DFT results

compound  space group  functional  result
YIrGa4Al  P4/mmm  r²SCAN  distance between the nearest iridium and gallium atoms 2.54 Å; distance between the nearest gallium and aluminum atoms 2.98 Å; distance between the nearest yttrium and gallium atoms 2.98 Å
intermetallic Mg₄Au₅Al  P4/mmm, No. 123  r²SCAN  N(E_F) with SOC 0.25 per eV per atom
RbPuBrCl₃  C2/m, No. 12  r2SCAN+rVV10  magnetic moment on the plutonium atom 4.69 μB
Ti12Nb6Ir  R-3  r²SCAN  bandwidth of hyperbolic dispersion 0.00 eV; average imaginary part of the interband relative permittivity (800–2500 nm) 63
Np₂O(PO₄)₂  Cmce, No. 64  r²SCAN  distance between the nearest phosphorus and oxygen atoms 1.51 Å; distance between the nearest neptunium and oxygen atoms 2.07 Å
Ce₂Hf₂O₅Se₂  I4/mmm, No. 139  r²SCAN  V/N 18 Å3/atom
intermetallic MnPd₁₂Bi₃  P4/mmm, No. 123  r²SCAN  maximum local spin magnetic moment μ_spin within a sphere 4.28 μB
Rh2VSi  I4/mmm  r²SCAN  principal EFG component V_zz at the Rh site 2.12 ×10²¹ V/m²; η of the EFG at Rh 0.00; principal EFG component V_zz at the V site 1.11 ×10²¹ V/m²; η of the EFG at V 0.00; magnitude of the V quadrupole coupling constant 1.40 MHz; highest pure quadrupole resonance frequency of vanadium 0.299 MHz
Li5Fe3O2F10  P1  r2SCAN+U  theoretical direct gap E_g^dir 1.95 eV
Y2Ru3Sn5  Ibam  r²SCAN  theoretical E_g (with SOC) 0.00 eV
MnSn  P6/mmm  r²SCAN  average atomic basin volume of manganese from Bader analysis 13.7 Å^3; average atomic basin volume of tin from Bader analysis 26.5 Å^3
Ag6Al  I4/mmm  r²SCAN  modulus of rigidity 30.4 GPa; modulus of elasticity in tension 83.3 GPa; negative ratio of transverse to axial strain 0.37; mass density 9.43 g/cm^3; hydrostatic bulk modulus 105 GPa; elastic anisotropy (universal index) 1.7
La5Co2Zn  I4/mcm  r²SCAN  formation energy per atom -0.1 eV atom⁻¹
intermetallic TaFeRhZn  F4̄3m, No. 216  r²SCAN  reflectance (λ = 450 nm) 51 %; reflectance (λ = 550 nm) 49 %; reflectance (λ = 633 nm) 51 %; reflectance (λ = 650 nm) 51 %
thallium copper technetium bromide (TlCuTcBr₆)  P312, No. 149  r2SCAN+rVV10  Tc-projected spin moment magnitude from a calculation with spin-orbit coupling 2.02 μB
cesium potassium silver antimonide (CsKAgSb)  P2₁/m, No. 11  r2SCAN+rVV10  stiffness coefficient c44 19.4 GPa; stiffness coefficient c55 9.4 GPa; stiffness coefficient c66 7.5 GPa; stiffness coefficient c15 -4.4 GPa; stiffness coefficient c25 4.1 GPa; stiffness coefficient c35 3.1 GPa
tin bismuth antimonide (Sn₄BiSb₃)  Pm3̄m, No. 221  r2SCAN+rVV10  stiffness coefficient c11 137 GPa; stiffness coefficient c12 20.0 GPa; stiffness coefficient c44 17.7 GPa
MgV₂O₂(BO₃)  Pbam, No. 55  r2SCAN+U  formation energy per atom -2.7 eV atom⁻¹
C15 PuRu₂  -  r²SCAN  6d orbital population per Pu atom (occupied states) 2.4; plutonium 6d band centre (filled states only, Fermi level at zero) -2.69 eV; 5f orbital population per Pu atom (occupied states) 5.2; plutonium 5f band centre (filled states only, Fermi level at zero) -1.25 eV; 4d orbital population per Ru atom (occupied states) 7.1; ruthenium 4d band centre (filled states only, Fermi level at zero) -2.60 eV
Ho₅Si₃B  P6₃/mcm, No. 193  r²SCAN  interband part of Im ε(ω) at a photon energy of 0.5 eV 40; interband part of Im ε(ω) at a photon energy of 0.75 eV 29; interband part of Im ε(ω) at a photon energy of 1 eV 24; interband part of Im ε(ω) at a photon energy of 1.25 eV 23; interband part of Im ε(ω) at a photon energy of 1.5 eV 18; interband part of Im ε(ω) at a photon energy of 2 eV 15
Na₂AgAsS₄  I4̄, No. 82  r2SCAN+rVV10  in-plane (ab) hole effective mass 0.97 m_0; hole mass parallel to the c-axis 2.9 m_0
SrCoPuO6  P-31c  r2SCAN+U  formation energy per atom -2.2 eV atom⁻¹
potassium iron tin chloride (K₂FeSnCl₆)  P1̄, No. 2  r2SCAN+U+rVV10  total magnetic moment per atom 0.0 Bohr magnetons per atom
aluminum telluride (Al₂Te₅)  Cmc2₁, No. 36  r2SCAN+rVV10  distance between the nearest aluminum and tellurium atoms 2.57 Å; distance between nearest tellurium atoms 3.01 Å